Simulation summary

| Compound | Symmetry | Case | Theory | Remark | Result |
|---|---|---|---|---|---|
| (011) Ru5MgSc6 surface | Immm, no. 71 | - | r2SCAN | - | vacuum work function 3.3 eV |
| Mg8V5O16 | P1 | - | HSE06 | - | calculated energy gap 1.4 eV |
| (11-20) AlZnSbTe surface | P3m1, no. 156 | - | r²SCAN+rVV10 | - | semilocal ionization energy 4.83 eV; depth of the conduction band minimum below the vacuum level in semilocal DFT 3.62 eV |
| BaNd2ZnO5 | I4/mcm | - | HSE06 | 4f levels left out | calculated direct gap Eg^dir 4.72 eV; calculated energy gap including spin-orbit interaction 4.46 eV |
| Hf2BN | Cmcm | - | r2SCAN | - | ΔHf -1.4 eV atom⁻¹ |
| Ba7Al4Ge9 | Fmm2 | - | r2SCAN | - | K0 41 GPa |
| (130) Sc6BiS4 surface | Cmcm, no. 63 | - | r2SCAN | - | r2SCAN-calculated energy of nondissociative adsorption of H2 -0.20 eV |
| TlCa3N | Pm-3m, no. 221 | - | PBEsol | - | cell volume per atom 23 Å3/atom |
| In32TcAs7P24 | P1, no. 1 | - | r²SCAN+rVV10 | - | cell volume per atom 26 Å3/atom |
| (30-2) Sn4Nd2La3 surface | P21/c, no. 14 | - | r²SCAN+rVV10 | - | surface formation energy 1.1 J/m^2 |
| Sc8PbSi7O28 | Cm, no. 8 | non-spin-polarized | r²SCAN0 | - | calculated energy gap 6.3 eV |
| KTi6O12 | I4/m | - | r2SCAN | the magnetic order is undecided | maximum local moment m_max 0.13 μ_B; volume magnetization μ0M 0.05 T; magnitude of the spin polarization at the Fermi level 97 % |